First-principles data

At the HSE06-D3(BJ)//r2SCAN+rVV10 with a CCSD(T) cluster correction level, the etch step (*O)2SiF2 + HF(g) + NH3(g) → (*O)SiF3 + *OH + NH3(g) (HF breaking the Si-O back bond, with NH3 as the proton's relay; once the site has reacted with 2 HF) on α-quartz SiO2(0001), fully dehydroxylated, Si–O–Si bridged (1.44 nm² cell) (remark: not checked against measurements) shows a co-adsorption energy of both molecules before reaction (negative if bound) of -0.92 eV, a reaction energy (from the separated reactants to the separated products) of -0.25 eV and a reaction energy (from the separated reactants to the adsorbed products, before desorption) of -0.94 eV.